DFT results

Ag on Ir's site in amorphous Ir45Ta55, mean over sites by PBEsol on r2SCAN geometries (remark: the same calculation in r2SCAN missed its lab check; a learned potential made the glass; only 2 sites gave a value; sites were chosen for an easy hop of the host's atom) → activation energy of the vacancy hop relative to Ir's own (barrier difference less binding) -0.36 eV